Simulation summary

Lu2Fe3Si in P63/mmc was studied in DFT-r2SCAN, where its computed band gap equals 0.00 eV.

Within GW (G₀W₀@r²SCAN), δ′-SrSiO3 is found to have a computed band gap of 7.84 eV.

Ca4CdSb4 in Cmce was studied in r²SCAN+rVV10, where its computed band gap equals 0.00 eV.

Measurements on Cu2ZnSiSe4 (Pmn21) find a band gap of 2.2 eV (wurtz-stannite, 300 K, indirect). Cu2ZnSiSe4 in Pmn21 was studied in DFT-HSE06, where its computed band gap equals 1.68 eV.

Sr2PO3F3 in P-1 was studied in DFT-HSE06, where its computed band gap equals 7.15 eV.

BeHfN2 in P3m1, no. 156 was studied in DFT-HSE06, where its computed band gap equals 3.10 eV.

Tl2MgCdF6 in P4/mmm, no. 123 was studied in DFT-HSE06, where its computed band gap equals 5.10 eV.

Li2CaC in P6/mmm, no. 191 was studied in DFT-r2SCAN, where its computed band gap equals 0.00 eV.